DFT results

formula, case, method, remark, wavenumber of the highest harmonic normal mode of the defect in a frozen host [cm^-1], Bader charge on that F atom [e]
fluorine interstitial in a-InGaZnO4, "charge -1, as a fluoride ion, with F bonded to In at 2.12 Å, Zn at 2.23 Å, In at 2.28 Å", r²SCAN, a learned potential made the glass, 420, -0.80